Relaxed structures from a DFT study of OH on Te's site in free-standing monolayer 2H-WTe2

They can include metastable forms and reference structures, such as a clean host or a free molecule. Learned potentials proposed many of the starting structures, and made any amorphous part.

A slab (HOTe71W36, net moment 1 μB), relaxed in HSE06:
109
Lattice="21.1208 0 0 -10.5604 18.2912 0 0 0 20" pbc="T T F"
Te 0 2.149 7.946
Te 3.485 2.073 8.314
Te 17.636 2.072 8.316
Te -1.78 5.126 8.305
Te 1.78 5.126 8.304
Te 5.285 5.092 8.345
Te 15.836 5.091 8.346
Te 0.001 8.172 8.326
Te 10.56 14.096 8.292
Te -5.308 17.279 8.328
Te 5.308 17.278 8.331
Te 7.021 2.035 8.382
Te 10.561 2.033 8.377
Te 14.101 2.034 8.384
Te 8.8 5.072 8.398
Te 12.321 5.071 8.397
Te -3.525 8.15 8.371
Te 7.038 8.117 8.397
Te 10.561 8.105 8.387
Te 14.083 8.117 8.397
Te 3.526 8.151 8.373
Te 8.791 11.136 8.411
Te 12.33 11.136 8.408
Te -5.288 11.178 8.376
Te -1.764 11.201 8.379
Te 1.766 11.202 8.379
Te 5.289 11.179 8.378
Te -7.069 14.212 8.364
Te -3.543 14.24 8.395
Te 0.001 14.243 8.367
Te 3.544 14.24 8.397
Te 7.069 14.213 8.366
Te -8.872 17.266 8.383
Te -1.767 17.285 8.379
Te 1.768 17.284 8.379
Te 8.871 17.266 8.385
W 0 0.443 10.013
W -1.574 3.033 10.011
W 1.575 3.034 10.009
W 3.504 0.034 10.103
W 17.617 0.034 10.105
W 5.228 3.078 10.142
W 15.894 3.078 10.143
W 0.001 6.125 10.095
W 3.529 6.093 10.142
W 17.592 6.094 10.143
H 10.561 15.963 10.135
W 10.561 0.012 10.175
W 8.797 3.032 10.18
W 12.324 3.033 10.181
W 7.018 6.078 10.181
W 10.561 6.092 10.195
W 14.103 6.077 10.181
W 8.809 9.103 10.198
W 12.312 9.104 10.197
W -5.277 9.155 10.182
W -1.745 9.15 10.156
W 1.745 9.152 10.157
W 5.279 9.155 10.183
W -7.033 12.193 10.186
W -3.54 12.192 10.176
W 0.001 12.221 10.171
W 3.54 12.191 10.178
W 7.033 12.194 10.187
W 10.562 12.169 10.191
W 8.886 15.138 10.163
W 12.235 15.138 10.161
W -5.339 15.276 10.161
W -1.756 15.253 10.171
W 1.755 15.254 10.172
W 5.34 15.275 10.164
W -3.564 18.277 10.158
W 3.564 18.276 10.16
O 0.002 2.21 11.033
Te -8.911 17.369 11.822
Te 8.912 17.369 11.823
Te 6.98 2.031 11.941
Te 14.141 2.03 11.942
Te 3.358 2.074 11.87
Te 17.764 2.074 11.872
Te -1.708 5.021 11.877
Te 1.709 5.021 11.878
Te 0 8.108 11.945
Te -3.551 14.251 11.945
Te 3.551 14.251 11.947
Te 10.56 2.027 11.983
Te 5.244 5.069 11.97
Te 8.786 5.062 11.976
Te 12.335 5.062 11.977
Te 15.877 5.07 11.97
Te -3.498 8.115 11.952
Te 3.498 8.115 11.952
Te 7.022 8.107 11.981
Te 10.561 8.102 12.009
Te 14.099 8.107 11.98
Te 8.788 11.147 11.977
Te 12.334 11.147 11.977
Te -5.278 11.178 11.988
Te -1.759 11.183 11.958
Te 1.759 11.183 11.96
Te 5.279 11.178 11.99
Te -7.072 14.243 11.976
Te -0.001 14.242 11.976
Te 7.073 14.244 11.979
Te -5.355 17.311 11.951
Te -1.783 17.289 11.958
Te 1.782 17.289 11.96
Te 5.355 17.311 11.953
Te 10.561 14.135 12.054

A slab (HOTe71W36, charge +1), relaxed in HSE06:
109
Lattice="21.1208 0 0 -10.5604 18.2912 0 0 0 20" pbc="T T F"
Te -0.023 2.046 7.996
Te 3.527 2.083 8.309
Te 17.602 2.06 8.326
Te -1.783 5.067 8.326
Te 1.763 5.061 8.325
Te -0.009 8.132 8.343
Te -8.841 17.244 8.309
Te -5.295 17.284 8.337
Te 5.273 17.282 8.342
Te 8.82 17.282 8.324
Te 7.036 2.045 8.378
Te 10.554 2.044 8.385
Te 14.075 2.044 8.377
Te 5.287 5.101 8.357
Te 8.797 5.09 8.4
Te 12.31 5.089 8.398
Te 15.821 5.093 8.354
Te -3.532 8.128 8.378
Te 3.513 8.126 8.382
Te 7.037 8.137 8.398
Te 10.553 8.134 8.396
Te 14.069 8.134 8.398
Te -5.293 11.177 8.385
Te -1.772 11.181 8.388
Te 1.753 11.181 8.387
Te 5.276 11.18 8.388
Te 8.792 11.177 8.398
Te 12.311 11.176 8.4
Te -7.053 14.224 8.377
Te -3.535 14.233 8.389
Te -0.01 14.232 8.377
Te 3.514 14.231 8.386
Te 7.039 14.234 8.381
Te 10.547 14.211 8.356
Te -1.773 17.285 8.389
Te 1.752 17.284 8.388
H 1.756 1.018 9.948
W -0.013 0.211 10.039
W -1.597 2.954 10.033
W 1.57 2.954 10.04
W 3.486 0.02 10.111
W 17.62 0.019 10.112
W -0.007 6.071 10.113
W 6.994 0.009 10.166
W 10.549 0.019 10.182
W 14.101 0.008 10.166
W 8.79 3.05 10.187
W 12.317 3.05 10.186
W 5.255 3.078 10.153
W 15.861 3.072 10.15
W 3.509 6.059 10.153
W 7.02 6.097 10.187
W 10.554 6.109 10.198
W 14.088 6.093 10.185
W 17.59 6.067 10.151
W -5.283 9.148 10.186
W -1.756 9.124 10.167
W 1.736 9.126 10.167
W 5.267 9.146 10.187
W 8.799 9.147 10.198
W 12.307 9.146 10.198
W -7.046 12.202 10.187
W -3.542 12.194 10.183
W -0.009 12.204 10.179
W 3.519 12.195 10.182
W 7.033 12.205 10.187
W 10.55 12.212 10.187
W -1.768 15.247 10.179
W 1.747 15.246 10.179
W -5.312 15.279 10.166
W 5.285 15.274 10.166
W 8.828 15.271 10.152
W 12.283 15.25 10.153
O -0.029 2.049 11.006
Te 3.413 2.068 11.907
Te 17.717 2.054 11.887
Te -1.721 4.969 11.888
Te 1.698 4.969 11.896
Te -8.885 17.35 11.907
Te 8.865 17.385 11.896
Te 6.998 2.041 11.963
Te 10.555 2.039 11.988
Te 14.115 2.04 11.961
Te 5.251 5.079 11.977
Te 8.786 5.083 11.985
Te 12.323 5.081 11.985
Te 15.856 5.072 11.975
Te -3.51 8.096 11.961
Te -0.01 8.077 11.954
Te 3.49 8.096 11.959
Te 7.025 8.131 11.987
Te 10.553 8.134 12.004
Te 14.082 8.127 11.985
Te -5.289 11.179 11.988
Te -1.768 11.165 11.965
Te 1.749 11.166 11.967
Te 5.272 11.183 11.985
Te 8.791 11.191 11.987
Te 12.312 11.19 11.985
Te -3.547 14.244 11.964
Te -0.01 14.233 11.982
Te 3.525 14.243 11.967
Te -7.069 14.26 11.964
Te 7.055 14.269 11.958
Te 10.548 14.253 11.976
Te -5.343 17.311 11.958
Te -1.788 17.29 11.965
Te 1.767 17.289 11.965
Te 5.321 17.31 11.953

A slab (HOTe71W36, net moment 1 μB), relaxed in HSE06:
109
Lattice="21.1208 0 0 -10.5604 18.2912 0 0 0 20" pbc="T T F"
Te -0.104 2.092 7.953
Te -5.169 17.211 8.207
Te 10.559 2.033 8.348
Te 14.059 2.04 8.346
Te 17.55 2.059 8.275
Te 1.754 5.045 8.284
Te -1.808 5.112 8.275
Te 5.275 5.062 8.325
Te 15.804 5.102 8.317
Te -3.537 8.144 8.346
Te -0.001 8.127 8.31
Te -5.281 11.179 8.348
Te 0.025 14.212 8.343
Te 10.574 14.24 8.325
Te 5.282 17.277 8.31
Te 8.829 17.299 8.284
Te 3.485 2.003 8.377
Te 7.04 2.006 8.356
Te 8.785 5.073 8.385
Te 12.299 5.089 8.368
Te 3.521 8.099 8.368
Te 7.039 8.124 8.373
Te 10.549 8.136 8.364
Te 14.063 8.144 8.367
Te -1.745 11.168 8.355
Te 1.776 11.166 8.361
Te 5.293 11.17 8.359
Te 8.804 11.182 8.373
Te 12.32 11.195 8.385
Te -7.018 14.24 8.355
Te -3.494 14.2 8.373
Te 3.539 14.219 8.361
Te 7.067 14.24 8.368
Te -8.793 17.32 8.377
Te -1.724 17.265 8.373
Te 1.776 17.267 8.355
H 1.544 1.142 9.936
W -0.094 0.301 10.02
W -1.688 3.007 9.976
W 1.452 2.979 10.02
W 14.111 0 10.134
W 17.619 0.022 10.078
W 5.282 3.061 10.128
W 15.837 3.08 10.113
W 3.498 6.018 10.127
W -0.01 6.07 10.078
W 17.572 6.084 10.113
W -1.745 9.119 10.134
W 1.739 9.113 10.14
W 12.31 15.235 10.128
W -5.251 15.29 10.141
W 5.298 15.277 10.139
W 8.858 15.301 10.127
W -6.78 18.141 10.102
W -3.546 18.242 10.141
W 10.596 0.016 10.154
W 8.8 3.015 10.158
W 12.306 3.048 10.154
W 6.996 6.084 10.159
W 10.55 6.113 10.167
W 14.078 6.099 10.15
W 5.28 9.14 10.161
W 8.802 9.145 10.17
W 12.302 9.147 10.167
W -5.287 9.159 10.154
W -7.011 12.211 10.158
W -3.516 12.155 10.154
W 0.016 12.191 10.151
W 3.542 12.182 10.156
W 7.044 12.197 10.161
W 10.55 12.239 10.159
W -1.716 15.217 10.152
W 1.771 15.23 10.151
O -0.156 2.122 10.992
Te 3.385 1.999 11.8
Te 17.681 2.065 11.849
Te -1.748 4.995 11.849
Te -8.839 17.409 11.799
Te 7.006 2.003 11.932
Te 14.105 2.04 11.925
Te 1.677 4.955 11.887
Te 8.777 5.066 11.942
Te 12.316 5.082 11.95
Te 15.843 5.08 11.938
Te -3.514 8.105 11.925
Te -0.007 8.066 11.923
Te 3.497 8.07 11.92
Te -1.742 11.148 11.939
Te 1.77 11.15 11.938
Te 12.322 11.206 11.942
Te -3.503 14.208 11.927
Te 3.549 14.232 11.938
Te -7.032 14.271 11.932
Te 7.08 14.276 11.92
Te -1.736 17.269 11.927
Te 1.795 17.274 11.939
Te 5.332 17.313 11.923
Te 8.868 17.41 11.887
Te 10.563 2.029 11.966
Te 5.241 5.043 11.956
Te 7.028 8.117 11.958
Te 10.552 8.134 11.975
Te 14.077 8.133 11.95
Te -5.276 11.177 11.966
Te 5.288 11.173 11.962
Te 8.805 11.194 11.958
Te 0.026 14.212 11.962
Te 10.574 14.279 11.956
Te -5.209 17.234 12.047

A slab (HOTe71W36, charge -1, net moment 2 μB), relaxed in HSE06:
109
Lattice="21.1208 0 0 -10.5604 18.2912 0 0 0 20" pbc="T T F"
Te 0 2.079 7.942
Te 3.502 2.064 8.31
Te 17.62 2.064 8.31
Te -1.775 5.076 8.311
Te 1.775 5.076 8.311
Te 5.294 5.096 8.347
Te 15.827 5.096 8.347
Te 0 8.137 8.331
Te -6.966 14.181 8.265
Te 6.966 14.181 8.264
Te -8.793 17.261 8.337
Te -5.267 17.259 8.341
Te 5.267 17.259 8.341
Te 8.794 17.261 8.337
Te 7.033 2.037 8.366
Te 10.561 2.044 8.38
Te 14.088 2.038 8.366
Te 8.804 5.091 8.383
Te 12.318 5.091 8.383
Te -3.517 8.125 8.36
Te 3.517 8.125 8.359
Te 7.044 8.138 8.38
Te 14.077 8.138 8.381
Te 10.561 8.152 8.407
Te -5.276 11.166 8.398
Te -1.756 11.172 8.366
Te 1.756 11.172 8.365
Te 5.276 11.166 8.397
Te 8.796 11.201 8.388
Te 12.326 11.201 8.388
Te -3.502 14.223 8.38
Te 0 14.218 8.365
Te 3.502 14.223 8.379
Te -1.752 17.279 8.364
Te 1.752 17.279 8.364
Te 10.561 14.299 8.458
W 0 0.317 9.973
W -1.565 2.971 10.011
W 1.566 2.971 10.01
W 3.529 0.03 10.093
W 17.592 0.03 10.093
W 5.249 3.074 10.133
W 15.873 3.074 10.133
W 0 6.085 10.094
W 3.521 6.077 10.136
W 17.601 6.077 10.137
W -8.566 15.174 10.149
W 8.566 15.174 10.149
H 10.561 16.921 10.077
W -3.525 18.285 10.15
W 3.525 18.285 10.149
W 10.561 0.006 10.166
W 8.789 3.053 10.17
W 12.332 3.053 10.17
W 7.035 6.102 10.171
W 10.561 6.1 10.184
W 14.086 6.102 10.172
W -1.749 9.129 10.153
W 1.749 9.129 10.152
W 5.268 9.117 10.174
W 15.854 9.117 10.175
W 8.78 9.168 10.186
W 12.342 9.168 10.187
W -7.028 12.242 10.177
W -3.499 12.186 10.17
W 0 12.184 10.165
W 3.499 12.186 10.169
W 7.029 12.241 10.176
W 10.56 12.185 10.18
W -5.301 15.216 10.154
W 5.302 15.216 10.152
W -1.741 15.25 10.164
W 1.741 15.25 10.163
O 0 2.117 11.021
Te -8.851 17.371 11.839
Te 8.851 17.37 11.839
Te 6.993 2.034 11.939
Te 14.129 2.033 11.938
Te 3.385 2.057 11.862
Te 17.736 2.057 11.861
Te -1.708 4.975 11.869
Te 1.709 4.975 11.869
Te 0 8.078 11.935
Te -3.511 14.236 11.947
Te 3.511 14.236 11.946
Te 10.56 14.334 11.859
Te -5.316 17.29 11.922
Te 5.316 17.289 11.921
Te 10.561 2.039 11.96
Te 5.258 5.072 11.951
Te 8.791 5.081 11.97
Te 12.33 5.081 11.97
Te 15.863 5.072 11.952
Te -3.492 8.091 11.953
Te 3.493 8.091 11.952
Te 7.031 8.128 11.978
Te 10.56 8.149 11.967
Te 14.09 8.128 11.978
Te -5.269 11.168 11.952
Te -1.751 11.156 11.961
Te 1.752 11.156 11.96
Te 5.27 11.167 11.951
Te 8.792 11.212 11.976
Te 12.329 11.212 11.977
Te 0 14.22 11.964
Te -1.768 17.285 11.957
Te 1.768 17.284 11.956
Te -6.973 14.216 12.058
Te 6.973 14.215 12.057

A slab (HOTe71W36, charge -1, net moment 2 μB), relaxed in HSE06:
109
Lattice="21.1208 0 0 -10.5604 18.2912 0 0 0 20" pbc="T T F"
Te -0.103 2.178 7.937
Te -5.194 17.21 8.225
Te 17.569 2.067 8.287
Te 1.754 5.098 8.282
Te 5.262 5.065 8.346
Te 15.805 5.104 8.338
Te -1.82 5.16 8.287
Te -0.009 8.156 8.326
Te 10.568 14.193 8.334
Te 5.29 17.277 8.321
Te 3.47 2.01 8.383
Te 7.025 2.003 8.377
Te 10.553 2.031 8.366
Te 14.067 2.038 8.378
Te 8.777 5.068 8.411
Te 12.296 5.084 8.388
Te 3.513 8.118 8.39
Te 7.028 8.118 8.391
Te 10.544 8.125 8.383
Te 14.061 8.137 8.396
Te -3.545 8.163 8.361
Te -5.285 11.178 8.365
Te -1.752 11.183 8.376
Te 1.766 11.181 8.374
Te 5.28 11.165 8.375
Te 8.791 11.168 8.417
Te 12.323 11.178 8.412
Te -7.026 14.222 8.362
Te -3.511 14.207 8.401
Te 0.015 14.221 8.357
Te 3.537 14.226 8.4
Te 7.044 14.212 8.352
Te -8.844 17.298 8.444
Te -1.735 17.268 8.394
Te 1.772 17.271 8.368
Te 8.856 17.252 8.375
W -0.104 0.47 10.015
H 1.561 1.245 9.954
W -1.685 3.071 9.988
W 1.46 3.056 10.026
W 17.597 0.038 10.091
W 5.262 3.061 10.144
W 15.86 3.084 10.131
W 3.489 6.038 10.145
W -0.012 6.103 10.091
W 17.562 6.114 10.133
W -6.795 18.154 10.116
W 10.593 0.017 10.172
W 8.792 3.007 10.177
W 12.297 3.046 10.174
W 6.982 6.083 10.18
W 10.549 6.107 10.189
W 14.076 6.087 10.172
W -1.755 9.135 10.153
W 1.729 9.137 10.158
W 5.275 9.143 10.182
W 8.792 9.114 10.193
W 12.293 9.13 10.191
W -5.285 9.164 10.177
W -7 12.204 10.182
W -3.527 12.156 10.175
W 0.013 12.205 10.17
W 3.531 12.169 10.176
W 7.004 12.207 10.183
W 10.559 12.22 10.186
W 8.828 15.145 10.154
W 12.301 15.139 10.157
W -1.722 15.221 10.171
W 1.75 15.244 10.169
W -5.28 15.29 10.16
W 5.326 15.279 10.157
W -3.562 18.237 10.158
W 3.549 18.274 10.151
O -0.146 2.26 11.041
Te 3.36 2.009 11.812
Te -8.891 17.393 11.757
Te 8.896 17.364 11.816
Te 6.988 2 11.946
Te 14.114 2.035 11.929
Te 17.709 2.073 11.864
Te -1.754 5.037 11.868
Te 1.672 4.998 11.912
Te -0.014 8.089 11.941
Te 3.487 8.085 11.937
Te -3.519 14.217 11.938
Te 3.548 14.24 11.937
Te -1.748 17.273 11.942
Te 5.343 17.316 11.943
Te 10.557 2.026 11.985
Te 5.226 5.042 11.971
Te 8.767 5.06 11.957
Te 12.313 5.075 11.972
Te 15.846 5.079 11.957
Te -3.518 8.121 11.951
Te 7.016 8.109 11.983
Te 10.546 8.122 12.002
Te 14.077 8.125 11.967
Te -5.277 11.175 11.993
Te -1.747 11.163 11.957
Te 1.759 11.164 11.964
Te 5.273 11.168 11.988
Te 8.788 11.179 11.961
Te 12.328 11.187 11.963
Te 0.017 14.221 11.984
Te 7.051 14.247 11.979
Te 10.565 14.23 12.001
Te -7.033 14.251 11.973
Te 1.791 17.279 11.961
Te -5.239 17.238 12.063

A slab (HOTe71W36, charge -1), relaxed in HSE06:
109
Lattice="21.1208 0 0 -10.5604 18.2912 0 0 0 20" pbc="T T F"
Te -0.117 2.1 7.893
Te -5.175 17.214 8.027
Te 17.54 2.059 8.217
Te 1.752 5.044 8.228
Te -1.813 5.121 8.219
Te -0.001 8.129 8.249
Te 5.28 17.277 8.248
Te 8.828 17.301 8.228
Te 3.468 1.959 8.347
Te 7.031 1.988 8.305
Te 10.556 2.033 8.275
Te 14.052 2.038 8.296
Te 5.269 5.043 8.26
Te 8.776 5.064 8.332
Te 12.293 5.09 8.315
Te 15.799 5.105 8.256
Te 3.521 8.094 8.317
Te 7.036 8.12 8.319
Te 10.547 8.137 8.303
Te 14.059 8.149 8.316
Te -3.539 8.151 8.296
Te -5.282 11.182 8.276
Te -1.743 11.173 8.298
Te 1.775 11.167 8.311
Te 5.293 11.17 8.298
Te 8.807 11.186 8.32
Te 12.324 11.208 8.331
Te -3.513 14.215 8.346
Te 0.024 14.213 8.27
Te 3.537 14.219 8.311
Te 7.072 14.243 8.316
Te -7.004 14.257 8.307
Te 10.589 14.255 8.26
Te -1.749 17.276 8.349
Te 1.772 17.263 8.297
Te -8.765 17.357 8.344
H 1.524 1.154 9.903
W -1.703 3.015 9.916
W 17.61 0.021 10.019
W -0.106 0.323 9.962
W 1.428 2.98 9.962
W -0.012 6.079 10.02
W -6.673 18.074 10.045
W 10.614 0.04 10.096
W 8.821 3.005 10.1
W 12.29 3.045 10.097
W 5.261 3.055 10.069
W 15.832 3.087 10.055
W 3.505 6.009 10.07
W 6.982 6.074 10.101
W 10.542 6.118 10.109
W 14.078 6.098 10.093
W 17.563 6.086 10.056
W -1.736 9.123 10.077
W 1.734 9.109 10.083
W 5.279 9.146 10.104
W 8.805 9.142 10.112
W -5.29 9.174 10.097
W 12.292 9.152 10.109
W -3.526 12.129 10.097
W -6.991 12.197 10.1
W 0.016 12.207 10.095
W 3.548 12.178 10.1
W 7.039 12.196 10.103
W 10.552 12.256 10.1
W -1.696 15.204 10.094
W 1.757 15.224 10.094
W 5.299 15.284 10.082
W 8.87 15.3 10.069
W 12.305 15.258 10.069
W -5.259 15.412 10.08
W -3.662 18.193 10.08
W 3.55 18.281 10.076
O -0.18 2.136 10.941
Te 3.371 1.96 11.712
Te -8.815 17.441 11.714
Te 17.673 2.066 11.789
Te -1.753 5.001 11.789
Te 1.676 4.951 11.829
Te -3.525 14.224 11.836
Te -1.763 17.282 11.833
Te 8.87 17.413 11.827
Te 6.997 1.986 11.865
Te 10.56 2.029 11.922
Te 14.097 2.038 11.859
Te 5.236 5.022 11.903
Te 8.767 5.057 11.878
Te 12.309 5.083 11.888
Te 15.838 5.082 11.884
Te -3.516 8.112 11.861
Te -0.007 8.066 11.871
Te 3.498 8.064 11.858
Te 7.026 8.113 11.895
Te 10.549 8.136 11.92
Te 14.073 8.138 11.887
Te -5.277 11.18 11.923
Te -1.74 11.154 11.882
Te 1.769 11.151 11.876
Te 5.29 11.173 11.909
Te 8.808 11.199 11.894
Te 12.325 11.219 11.878
Te 0.024 14.214 11.92
Te 3.548 14.233 11.875
Te -7.02 14.288 11.863
Te 7.086 14.279 11.857
Te 10.59 14.294 11.903
Te 1.79 17.27 11.882
Te 5.331 17.313 11.87
Te -5.221 17.24 12.107

A slab (HOTe71W36, charge -2, net moment 1 μB), relaxed in HSE06:
109
Lattice="21.1208 0 0 -10.5604 18.2912 0 0 0 20" pbc="T T F"
Te -0.106 2.181 7.855
Te -5.251 17.198 7.989
Te 17.57 2.065 8.209
Te 1.76 5.1 8.206
Te -1.818 5.168 8.21
Te -0.007 8.164 8.243
Te 10.575 14.203 8.247
Te 5.296 17.278 8.241
Te 3.454 1.981 8.312
Te 7.047 1.986 8.325
Te 10.569 2.044 8.271
Te 14.073 2.034 8.312
Te 5.269 5.037 8.274
Te 8.779 5.074 8.321
Te 12.299 5.091 8.319
Te 15.807 5.107 8.254
Te 3.517 8.117 8.313
Te 7.029 8.116 8.32
Te 10.545 8.131 8.303
Te 14.063 8.146 8.321
Te -3.543 8.172 8.286
Te -5.284 11.183 8.271
Te -1.753 11.201 8.306
Te 1.763 11.189 8.299
Te 5.28 11.17 8.294
Te 8.793 11.175 8.342
Te 12.325 11.188 8.339
Te -7.021 14.23 8.295
Te -3.54 14.233 8.347
Te 0.004 14.239 8.264
Te 3.53 14.234 8.336
Te 7.048 14.215 8.278
Te 1.771 17.273 8.278
Te 8.868 17.251 8.3
Te -8.799 17.322 8.396
Te -1.792 17.319 8.393
W -0.104 0.481 9.936
H 1.55 1.246 9.888
W -1.687 3.076 9.907
W 1.449 3.053 9.944
W 17.6 0.035 10.014
W -0.008 6.114 10.01
W -6.655 18.136 10.042
W 10.652 0.065 10.097
W 5.238 3.033 10.068
W 8.864 3.04 10.101
W 12.297 3.048 10.097
W 15.869 3.092 10.052
W 3.499 6.038 10.066
W 6.99 6.072 10.102
W 10.538 6.117 10.111
W 14.088 6.095 10.093
W 17.559 6.118 10.053
W -1.747 9.142 10.073
W 1.728 9.14 10.078
W 8.799 9.119 10.115
W 12.291 9.136 10.112
W -5.284 9.183 10.097
W 5.274 9.152 10.104
W -3.55 12.148 10.097
W -6.983 12.188 10.104
W 0.017 12.235 10.093
W 3.534 12.165 10.099
W 7 12.208 10.105
W 10.56 12.238 10.108
W 8.84 15.142 10.078
W 12.295 15.138 10.079
W -1.72 15.206 10.095
W 1.725 15.257 10.093
W 5.333 15.288 10.08
W -5.311 15.408 10.082
W -3.813 18.179 10.08
W 3.553 18.254 10.074
O -0.155 2.265 10.967
Te 3.339 1.985 11.725
Te -8.849 17.411 11.65
Te 8.911 17.365 11.736
Te 7.011 1.984 11.847
Te 14.12 2.032 11.841
Te 17.713 2.073 11.784
Te -1.752 5.045 11.783
Te 1.678 4.997 11.827
Te -3.549 14.243 11.838
Te 3.54 14.248 11.847
Te -1.805 17.324 11.79
Te 10.575 2.041 11.928
Te 5.231 5.016 11.887
Te 8.77 5.066 11.891
Te 12.317 5.084 11.886
Te 15.85 5.083 11.882
Te -3.516 8.13 11.866
Te -0.012 8.095 11.863
Te 3.49 8.084 11.855
Te 7.016 8.108 11.897
Te 10.548 8.128 11.925
Te 14.08 8.134 11.884
Te -5.276 11.179 11.931
Te -1.748 11.178 11.871
Te 1.756 11.17 11.882
Te 5.273 11.171 11.915
Te 8.79 11.186 11.88
Te 12.329 11.196 11.881
Te 0.005 14.238 11.923
Te 7.055 14.25 11.899
Te 10.574 14.239 11.934
Te -7.03 14.258 11.885
Te 1.792 17.28 11.899
Te 5.35 17.317 11.87
Te -5.3 17.229 12.145

A slab (HOTe71W36, charge -2, net moment 1 μB), relaxed in HSE06:
109
Lattice="21.1208 0 0 -10.5604 18.2912 0 0 0 20" pbc="T T F"
Te 0.004 2.091 7.923
Te -6.958 14.179 8.226
Te 6.968 14.178 8.235
Te 3.499 2.048 8.3
Te 17.63 2.048 8.308
Te -1.772 5.075 8.299
Te 1.78 5.076 8.298
Te 5.294 5.086 8.338
Te 15.836 5.083 8.343
Te -3.509 8.115 8.349
Te 0.005 8.131 8.323
Te 3.519 8.118 8.344
Te -1.749 11.162 8.35
Te -5.27 17.248 8.328
Te 5.279 17.248 8.333
Te 7.032 2.027 8.359
Te 10.565 2.034 8.371
Te 14.097 2.026 8.359
Te 8.808 5.083 8.375
Te 12.323 5.082 8.38
Te 7.048 8.13 8.373
Te 10.567 8.149 8.391
Te 14.084 8.129 8.374
Te -5.274 11.159 8.397
Te 1.76 11.163 8.352
Te 5.284 11.16 8.394
Te 8.799 11.197 8.386
Te 12.335 11.198 8.389
Te -3.504 14.213 8.379
Te 0.005 14.209 8.355
Te 3.513 14.213 8.376
Te 10.564 14.277 8.447
Te -8.808 17.224 8.36
Te 8.816 17.228 8.358
Te -1.75 17.27 8.351
Te 1.76 17.27 8.356
W 0.004 0.354 9.962
W -1.557 2.979 10.001
W 1.569 2.977 9.998
W 3.534 0.016 10.084
W 17.598 0.013 10.088
W 5.245 3.062 10.122
W 15.879 3.06 10.127
W 0.004 6.078 10.084
W 3.523 6.075 10.126
W 17.61 6.07 10.13
W -1.744 9.124 10.142
W 1.756 9.123 10.141
W -8.557 15.104 10.142
W 8.571 15.113 10.144
W -5.32 15.204 10.142
W 5.322 15.203 10.145
H 10.562 16.989 10.069
W -3.522 18.271 10.138
W 3.533 18.274 10.142
W 8.793 3.043 10.159
W 12.338 3.039 10.161
W 7.035 6.089 10.16
W 10.564 6.101 10.173
W 14.097 6.091 10.163
W -5.255 9.1 10.165
W 5.263 9.102 10.163
W 8.789 9.15 10.175
W 12.344 9.147 10.176
W -3.485 12.166 10.159
W 0.003 12.172 10.153
W 3.498 12.169 10.159
W 10.564 12.195 10.172
W -7.005 12.279 10.167
W 7.017 12.269 10.167
W -1.733 15.245 10.152
W 1.744 15.241 10.153
W 0.002 18.287 10.155
O 0.006 2.144 11.026
Te 3.38 2.043 11.85
Te -8.858 17.328 11.802
Te 8.87 17.332 11.809
Te 6.992 2.022 11.923
Te 10.563 2.028 11.948
Te 14.135 2.021 11.931
Te 17.75 2.043 11.85
Te -1.703 4.973 11.864
Te 1.715 4.974 11.859
Te 5.258 5.062 11.938
Te 15.872 5.061 11.942
Te -3.483 8.083 11.946
Te 0.006 8.072 11.921
Te 3.494 8.084 11.945
Te -5.267 11.162 11.933
Te 5.276 11.16 11.935
Te -3.512 14.226 11.923
Te 3.52 14.224 11.929
Te 10.566 14.308 11.86
Te -5.317 17.278 11.913
Te -1.766 17.275 11.946
Te 1.773 17.274 11.944
Te 5.326 17.276 11.916
Te 8.795 5.074 11.956
Te 12.334 5.073 11.956
Te 7.034 8.12 11.962
Te 10.566 8.146 11.961
Te 14.097 8.12 11.967
Te -1.744 11.147 11.954
Te 1.754 11.147 11.951
Te 8.793 11.206 11.958
Te 12.341 11.208 11.956
Te 0.004 14.21 11.951
Te -6.961 14.212 12.077
Te 6.972 14.209 12.071
